DFT results

Task: estimate the vdW-DF3-opt1 result for the (10-10) surface of BaPt3 (R-3m) (7.9 Å film) (remark: doubtful: it includes the strain energy of another functional's geometry).
Answer: surface energy 1.60 J/m2

Task: estimate the PBEsol result for TaW4Mo5 (101) (P4/mmm, #123) (9.3 Å thick film).
Answer: surface energy 3.83 J/m2

Q: What does PBEsol give for YAgSn (10-10) (P63mc, #186) (8.1 Å thick film)?
A: The surface energy is 1.42 J/m2.

Task: estimate the r²SCAN result for ZrTi5 (10-10) (P-62m, #189) (13.3 Å thick film).
Answer: surface energy 2.12 J/m2

Task: estimate the r²SCAN result for Y2IrSi (010) (Amm2, #38) (10.3 Å thick film).
Answer: surface energy 1.45 J/m2

Task: estimate the r²SCAN result for the (100) surface of In4GaTe4Se (Imm2) (4.3 Å film).
Answer: surface energy 0.26 J/m2

Q: What does HSE03 give for Sr3Mg2Au3Sn (010) (Amm2, #38) (13.5 Å thick film) (remark: doubtful: it includes the strain energy of another functional's geometry)?
A: The surface energy is 0.77 J/m2.

Task: estimate the rev-vdW-DF2 result for Hf6CuZn5 (001) (Immm, #71) (6.9 Å thick film) (remark: doubtful: it includes the strain energy of another functional's geometry).
Answer: surface energy 1.96 J/m2

Q: What does BLYP give for Ag7Zn2Ga2 (010) (Imm2, #44) (17.6 Å thick film) (remark: doubtful: it includes the strain energy of another functional's geometry)?
A: The surface energy is 0.39 J/m2.

Task: estimate the r2SCAN+rVV10 result for post-perovskite NaCoF3 (110) (5.7 Å thick film) (remark: doubtful: it includes the strain energy of another functional's geometry).
Answer: surface energy 0.74 J/m2

Q: What does r²SCAN give for TiPt3 (100) (I4/mmm, #139) (5.8 Å thick film)?
A: The surface energy is 2.50 J/m2.

Q: What does PBEsol give for Nb5Mo3 (110) (P4/mmm, #123) (4.5 Å thick film)?
A: The surface energy is 2.72 J/m2.

Task: estimate the r2SCAN+rVV10 result for ScMnPt2 (100) (I4/mmm, #139) (6.1 Å thick film) (remark: doubtful: it includes the strain energy of another functional's geometry).
Answer: surface energy 1.92 J/m2

Q: What does PET-OMAD-S (machine-learned potential) give for Ta3TiC4 (100) (I4/mmm, #139) (11.0 Å thick film)?
A: The surface energy is 1.72 J/m2.

Q: What does LDA give for InGa3Al2N6 (10-10) (P31m, #157) (14.5 Å thick film) (remark: doubtful: it includes the strain energy of another functional's geometry)?
A: The surface energy is 2.23 J/m2.

Task: estimate the HSE06 result for Y2Sb (100) (P4/nmm, #129) (8.8 Å thick film) (remark: doubtful: it includes the strain energy of another functional's geometry).
Answer: surface energy 0.99 J/m2